Calculated properties

r2SCAN+rVV10 gives the reaction MoF6 → MoF5* + F* at a full inhibitor layer of ethanol (bound by EtOH + OH* → C2H5O* + H2O; 3.4 per nm²), less one molecule per cell, on amorphous SiO2 with 4.1 OH per nm² (1.45 nm² cell) (remark: not checked against measurements; one patch of a glass that a learned potential made; the slab has a lower form) a ΔE‡ relative to the separated reactants of 0.42 eV and an Ea from the adsorbed state of 0.78 eV.